Calculated properties

amorphous SiO₂ surface bearing 4.1 OH groups per nm², reaction O-H* + Mn(iPr-amd)2 → O-Mn(iPr-amd)* + HiPr-amd (Mn(iPr-amd)2 = bis(N,N'-diisopropylacetamidinato)manganese) at a full inhibitor layer of (dimethylamino)trimethylsilane (bound by SiMe3(NMe2) + H* → SiC3H9* + C2H7N; 2.8 per nm²), lateral cell area: 1.45 nm² by rev-vdW-DF2//r2SCAN+rVV10 (remark: not checked against measurements; one patch of a glass that a learned potential made; the slab has a lower form) => reaction energy (from the separated reactants to the adsorbed products) 1.50 eV, reaction energy (from the separated reactants to the separated products) 0.64 eV
bare copper(111), reaction C12H28NSi* + H2 → SiMe2(nOct)(NMe2) + H* at a full inhibitor layer of (dimethylamino)dimethyl(octyl)silane (bound by SiMe2(nOct)(NMe2) → SiC12H28N* + ½ H2; 1.3 per nm²), lateral cell area: 1.48 nm² by optB88-vdW//r2SCAN+rVV10 (remark: r2SCAN+rVV10 missed its lab check on layers' densities and losses) => reaction energy (from the separated reactants to the adsorbed products) -0.90 eV, reaction energy (from the separated reactants to the separated products) 0.89 eV, desorption energy of the gaseous product 1.79 eV
hydroxylated monoclinic ZrO2(-111), with 4.5 bridging OH per nm², carrying the product of O-H* + Ru(cymene)(chd) → O-Ru(cymene)(chd·H)*, reaction Ru(cymene)(chd·H)* + H2 → RuH(cymene)* + chd·H2, 1.33 nm² cell by ωB97M-V//r2SCAN+rVV10 (remark: not checked against measurements) => reaction energy (from the separated reactants to the adsorbed products) 0.24 eV, reaction energy (from the separated reactants to the separated products) 1.33 eV, desorption energy of the gaseous product 1.09 eV
Ge(100)-(2×1), with one H on each dimer atom, reaction Ge-H* + Ru(tmm)(CO)3 → Ge-Ru(CO)3(tmm·H)* (Ru(tmm)(CO)3 = tricarbonyl(trimethylenemethane)ruthenium), 1.28 nm² cell by rev-vdW-DF2//r2SCAN+rVV10 (remark: not checked against measurements) => reaction energy (from the separated reactants to the adsorbed products) -1.06 eV
amorphous Al₂O₃ surface bearing 7.2 OH groups per nm², reaction MoCl5 → MoCl4* + Cl* at a full inhibitor layer of phenylphosphonic acid (bound by PhPO3H2 + OH* → PC6H6O3* + H2O; 3.6 per nm²), less one molecule per cell,, lateral cell area: 1.11 nm² by r2SCAN+rVV10 (remark: not checked against measurements; one patch of a glass that a learned potential made; the reference layer relaxed to a lower form; the slab has a lower form) => reaction energy (from the separated reactants to the adsorbed products) 0.59 eV
dimerized Si(100)-(2×1) surface saturated with one Cl atom per dimer atom, reaction Ru(PhEt)(Et-chd) → Ru(PhEt)* + Et-chd (Ru(PhEt)(Et-chd) = (1-ethyl-1,4-cyclohexadiene)(ethylbenzene)ruthenium), lateral cell area: 1.18 nm² by optB88-vdW//r2SCAN+rVV10 (remark: not checked against measurements) => reaction energy (from the separated reactants to the adsorbed products) 0.54 eV, reaction energy (from the separated reactants to the separated products) 1.24 eV, desorption energy of the gaseous product 0.71 eV
amorphous HfO₂ surface bearing 6.7 OH groups per nm², reaction Hf(NMe2)4 → HfC8H24N4(H)* (in which the surface's O-H bond parts, with what it took from the surface in brackets; Hf(NMe2)4 = tetrakis(dimethylamido)hafnium) at a full inhibitor layer of phenylphosphonic acid (bound by PhPO3H2 + OH* → PC6H5O3* + H* + H2O; 3.3 per nm²), less one molecule per cell,, lateral cell area: 1.19 nm² by ωB97M-V//r2SCAN+rVV10 (remark: not checked against measurements; one patch of a glass that a learned potential made) => reaction energy (from the separated reactants to the adsorbed products) -1.54 eV
bare cubic TaN(100), distorted, reaction Ru(EtCp)2 → C14H17Ru* + H* (by C-H scission, on the surface's metal atoms; Ru(EtCp)2 = bis(ethylcyclopentadienyl)ruthenium), lateral cell area: 1.54 nm² by RPBE//r2SCAN+rVV10 (remark: not checked against measurements; a structure isn't fully relaxed; its electronic state is in doubt; the ideal slab's distortion is peculiar to this cell) => reaction energy (from the separated reactants to the adsorbed products, with the surface annealed) 0.37 eV
bare ruthenium(0001), reaction [C2H3O2]* + Ru(acac)2(CO)2 → [C2H3O2]Ru(acac)2(CO)* + CO (Ru(acac)2(CO)2 = bis(acetylacetonato)dicarbonylruthenium) at a full inhibitor layer of acetic acid (bound by AcOH → C2H3O2* + ½ H2; 7.6 per nm²), lateral cell area: 1.57 nm² by rev-vdW-DF2//r2SCAN+rVV10 (remark: not checked against measurements) => reaction energy (from the separated reactants to the adsorbed products) 1.28 eV, reaction energy (from the separated reactants to the separated products) 1.50 eV
bare WC(0001), ending in W, reaction Ru(dmbd)(CO)3 → Ru(dmbd)(CO)2* + CO* (Ru(dmbd)(CO)3 = tricarbonyl(2,3-dimethylbutadiene)ruthenium), 0.88 nm² cell by optB88-vdW//r2SCAN+rVV10 (remark: not checked against measurements; other bonds change too) => reaction energy (from the separated reactants to the adsorbed products, with the surface annealed) -4.82 eV
amorphous Si₃N₄ slab terminated by F (4.3 per nm²) and NH (4.3 per nm²), reaction N-H* + Mo(PhEt)2 → N-Mo(PhEt)(PhEt·H)* (Mo(PhEt)2 = bis(ethylbenzene)molybdenum), lateral cell area: 1.16 nm² by rev-vdW-DF2//r2SCAN+rVV10 (remark: not checked against measurements; a structure isn't fully relaxed; its edge-sharing tetrahedra may be unusually reactive; one patch of a glass that a learned potential made; the slab has a lower form) => reaction energy (from the separated reactants to the adsorbed products) 0.31 eV
bare molybdenum(110), reaction C12H28NSi* → CH2* + C11H26NSi* at a full inhibitor layer of (dimethylamino)dimethyl(octyl)silane (bound by SiMe2(nOct)(NMe2) → SiC12H28N* + ½ H2; 2.6 per nm²), lateral cell area: 1.54 nm² by optB88-vdW//r2SCAN+rVV10 (remark: r2SCAN+rVV10 missed its lab check on layers' densities and losses; the products may lie far above their lowest places) => reaction energy (to the adsorbed products) 0.38 eV
bare tungsten(110), reaction [C6H6N]* + HfCp2Cl2 → Cl* + [C6H6N]Hf(C5H5)2Cl* (HfCp2Cl2 = dichlorobis(cyclopentadienyl)hafnium) at a full inhibitor layer of aniline (bound by aniline → C6H6N* + ½ H2; 2.7 per nm²), less one molecule per cell,, lateral cell area: 1.48 nm² by optB88-vdW//r2SCAN+rVV10 (remark: not checked against measurements) => reaction energy (from the separated reactants to the adsorbed products) -1.04 eV
hydroxylated wurtzite ZnO(0001), with 5.6 bridging OH per nm², reaction O-H* + RuCp2 → O-Ru(C5H5)* + CpH (RuCp2 = bis(cyclopentadienyl)ruthenium), 1.08 nm² cell by r2SCAN+rVV10 (remark: not checked against measurements; the polar slab has an unscreened field) => reaction energy (from the separated reactants to the adsorbed products) 0.47 eV, reaction energy (from the separated reactants to the separated products) 1.47 eV, desorption energy of the gaseous product 1.00 eV
hydroxylated hexagonal La2O3(0001), with 10.0 OH per nm², reaction O-H* + HfCl4 → O-HfCl3* + HCl at a full inhibitor layer of butanethiol (bound by BuSH + OH* → C4H9S* + H2O; 5.8 per nm²), 1.20 nm² cell by r2SCAN+rVV10 (remark: not checked against measurements; other bonds change too; the slab has a lower form; the surface has many forms, and lower ones may exist) => reaction energy (from the separated reactants to the separated products) 1.06 eV
TiC (100), bare, reaction Ru(tmm)(CO)3 → Ru(tmm)(CO)2* + CO* (Ru(tmm)(CO)3 = tricarbonyl(trimethylenemethane)ruthenium) at a full inhibitor layer of butanethiol (bound by BuSH → C4H9S* + H*; 2.5 per nm²), lateral cell area: 1.21 nm² by r2SCAN+rVV10 (remark: not checked against measurements) => reaction energy (from the separated reactants to the adsorbed products) -0.53 eV